r2SCAN+rVV10 on rescaled rev-vdW-DF2 geometries predicts that atomic N on the Si/Ti-terminated C54-TiSi2(131) surface (a < b < c axes, 1.4 N atoms/nm² coverage, lowest-energy site) (remark: the same calculation in rev-vdW-DF2 missed its lab check on pure metals) has a binding energy of N to the surface with respect to gaseous NH3 minus 3/2 H2 (negative when exothermic) of -0.74 eV.

HISS + one-dimensional multiphonon theory with HSE06 coupling predicts that a fluorine interstitial defect (F_{i}) in c-indium oxide (total spin moment of 1 μB in the 0 charge state and 0 μB in the -1 charge state) (remark: one vibration describes it poorly; the host also self-traps holes; from an extrapolated curve; near or past the s-wave limit, so it only shows fast capture; such values missed their lab check badly, and real capture can be far faster) has a hole capture cross section by direct multiphonon emission at 300 K for the defect in charge state -1 of 3.6e-13 cm².

HSE06 on r2SCAN geometries predicts that an In atom (bonded to 5 O; 2.95 Å from the defect) at an O vacancy holding two H (charge +2; as one H on metal and a hydroxyl; the missing O was bonded to 2 In and 2 Zn; nearest metals Zn at 1.9 Å, In at 2.1 Å, Zn at 2.6 Å, In at 3.0 Å and In at 3.6 Å) in a-In-Zn-O (cation ratio In:Zn = 1:1) (remark: such values missed their lab check, which had only other elements; a learned potential made the glass) has a quadrupole coupling constant C_Q of ¹¹⁵In of -111 MHz.

DFT (r2SCAN) gives an O atom (bonded to 3 Ga; 3.64 Å from the defect) at an O vacancy with one H 4.1 Å away (charge +1; as H on metal; the missing O was bonded to 3 Ga; the metals nearest to the vacant site are Ga at 2.2 Å, Ga at 2.6 Å, Ga at 2.9 Å, Ga at 3.1 Å and Ga at 3.1 Å) in a-In-Ga-O (cation ratio In:Ga = 1:5) (remark: such values missed their lab check; a learned potential made the glass) an electric quadrupole coupling constant C_Q of the O-17 nucleus of 5.79 MHz and an electric-field-gradient (EFG) asymmetry η of 0.13.